Simulation summary

SevenNet-l3i5 (machine-learned potential) gives HfGe₂SiO₈ in Pmmm a G_VRH of 116.6 GPa and a Hill Young's modulus EH of 297.6 GPa.